## CuZn$_2$AlS$_4$ in I$\bar{4}$, temperature: 300, bands: hse06, carriers: holes, doping: 19
strained cells' levels (r2SCAN, without spin-orbit coupling) results
holes' deformation potential: 0.8 eV

## Mg$_2$AuAl$_3$ in Cmcm, non-spin-polarized
r²SCAN results
density: 4.71 g/cm³
cohesive energy: 3.12 eV/atom
states at Fermi level: 0.297 per eV per atom

## NaNbO$_2$ in R3m
HSE06 results
calculated band gap: 2.26 eV

## Na$_4$Al$_3$Si$_3$O$_{12}$Cl in P6$_3$
r²SCAN results
density: 2.11 g/cm³
energy above competing phases: 32 meV/atom
cohesive energy: 5.69 eV/atom
expt.: Na4Al3Si3O12Cl (sodalite, P-43n): density = 2.3 g/cm³ (natural mineral)

## Cu$_2$CoRhO$_4$ in C2/m
r²SCAN results
strongest infrared line: 582 cm⁻¹
strength of the strongest infrared line: 1183 km/mol per formula unit
strength per volume of all the infrared lines: 33.84 km/mol per Å³
share of the strongest infrared line in the strength of all: 41 %
highest vibration at Γ, without the longitudinal shift: 704 cm⁻¹

## BaHgSbH in P3m1
HSE06 results
volume: 25.9 Å³ per atom

## BiTeBr in P3m1
HSE06 results
calculated band gap: 1.71 eV
expt.: band gap = 0.6 eV (CdI2 type, approximate value)

## Li$_2$MgCl$_4$ in Pna2$_1$
r2SCAN, of the electrons alone, at long wavelengths results
refractive index: 1.535
birefringence: 0.012

## NiZn$_3$ in I4/mmm
r²SCAN results
density: 8.42 g/cm³
cohesive energy: 2.44 eV/atom
states at Fermi level: 0.26 per eV per atom

## LiTi$_2$Zn$_2$Al in P4/mmm
r²SCAN results
volume: 15.2 Å³ per atom

## Zr$_3$CdC in Cmcm
r2SCAN+rVV10, from the optical spectrum results
plasma energy of the free electrons: 3.12 eV

## SrHgS$_2$ in I4$_1$/amd
r²SCAN results
volume: 25.1 Å³ per atom